First-principles data

With DFT-r2SCAN, we obtain for a neutral Sc antisite on the Ir site in tetragonal Cu1 Ir1 Sc2 (space group P4/mmm, tetragonal) (32-atom cell, μi = μi(pure element)) a formation energy of 3.3 eV.
Calculations on a neutral Pd antisite on the Al site (4-fold site) in orthorhombic Al3 In1 La2 Pd4 (space group C222, orthorhombic) (30-atom cell, μi = μi(pure element)) with OFR2 (remark: doubtful: it includes the strain energy of another functional's geometry) yield a formation energy of 0.3 eV.
Calculations on a (001) film of Co2PtNi2 (about 8 Å thick ({110} on the underlying tetragonal axes), with Mn for the outermost Co) with DFT-PBEsol yield a magnetic moment of 1.5 μB/atom.
Calculations on a neutral vacancy on the Te sublattice (5-fold site) in orthorhombic Hf1 Sr2 Te4 (space group Pbam, orthorhombic) (calculated in a cell of 28 atoms) with DFT-PBEsol (remark: doubtful: the moment doesn't fit the electron count, so bands are partly filled on this k-mesh) yield a net spin moment of the cell of 0.779 μB and a largest spin moment on one atom of 0.041 μB.
With DFT-r2SCAN, we obtain for triclinic Al1 Ga1 Mg1 S2 Se1 Te1 (space group P1, triclinic) a volume of 26 Å³/atom.
Calculations on the (100) face of tetragonal Mg3 Mn1 O4 (space group I4/mmm, tetragonal) (film 4.3 angstroms in thickness) with DFT-PBEsol (remark: not the ground state) yield an electron affinity of 2.3 eV.
With BLYP, we obtain for a neutral vacancy on the Pb sublattice in tetragonal Ba1 Cl4 Pb1 (space group P4/mmm, tetragonal) (calculated in a cell of 24 atoms) a net spin moment of the cell of 1.936 μB and a largest spin moment on one atom of 0.182 μB.
Calculations on 6H-barium ruthenate with DFT (LDA) (remark: doubtful: it includes the strain energy of another functional's geometry) yield a formation energy of -2.2 eV/atom.